Calculated properties

## wz-CoO(0001) with 5.7 bridging OH nm⁻², as a model of the native oxide on cobalt, acetylacetone (enol) adsorbed, surface cell area 1.40 nm²
r2SCAN+rVV10 results
shortest O–Co distance between the molecule and the surface (O in the molecule, Co in the surface): 2.12 Å
shortest H–O distance between the molecule and the surface (H in the molecule, O in the surface): 2.00 Å
net Bader charge on the adsorbed molecule: -0.03 e